Calculated properties

amorphous HfO2 on amorphous Al2O3, O atom (bonded to 3 Al at 1.80 to 1.86 Å; 4.1 Å from the defect's centre; 2.8 Å into the amorphous Al2O3 from the interface) at interstitial H (charge -1; 0.1 Å into the amorphous HfO2 from the interface) in a stack
functional: HSE06 ΔSCF
remark: atoms' shifts narrowly missed their lab check; one small model of the interface; includes a wider rearrangement of the stack; the band offset between the layers probably has the wrong sign
O 1s binding energy shift relative to the average inside the defect-free amorphous HfO$_2$: 0.46 eV